DFT results

Os3Al4Si (#123) / DFT (r2SCAN) / average volume per atom 13.4 Å^3/atom
bct Fe3B / DFT (r2SCAN) / theoretical E_g 0.00 eV
BiPoCl (#156) / r2SCAN+rVV10 / magnetic moment 0.00 μB per atom
rhombohedral Bi2Te3 (R-3m) / vdW-DF-cx / magnetic moment 0.00 μB per atom
AgAuIn2Te4 (#55) / r2SCAN+rVV10 / ρ 6.93 g cm⁻³ / ΔE vs. competing phases 31 meV per atom / cohesive energy per atom 3.06 eV per atom
K2LiInSb2 (#115) / DFT (PBE) / ρ 3.81 g cm⁻³ / ΔE vs. competing phases -51 meV per atom / cohesive energy per atom 2.35 eV per atom / electronic density of states at the Fermi level N(E_F) 0.02 per eV per atom
Ti2CF2 MXene / r2SCAN+rVV10 / theoretical E_g 0.00 eV
Cs3NiO2(O2)2 (#15) / r2SCAN+U / average volume per atom 23.4 Å^3/atom
CaPoO3 (#173) / DFT (r2SCAN) / magnetic moment 0.00 μB per atom
Ba3Ga2O5Cl2 (I4/mmm) / DFT (r2SCAN) / magnetic moment 0.00 μB per atom
Y2Mo2O5 (#84) / r2SCAN+U / ΔE_f -2.69 eV per atom
Ba4Cu2S3 (#164) / r2SCAN, from the Fermi surface / mean plasma energy ħω_p 0.93 eV
LaTi(BO3)2 (#148) / DFT (r2SCAN) / ρ 4.40 g cm⁻³ / ΔE vs. competing phases 41 meV per atom / cohesive energy per atom 6.89 eV per atom
Cs3CuS2 (#167) / hybrid DFT (HSE06) / theoretical minimum direct band gap 3.04 eV
BaCaCdSb2 (#36) / DFT (PBE) / theoretical E_g 0.35 eV
Ac4BiO4Br (C2/m) / r2SCANh / ΔE_f -3.15 eV per atom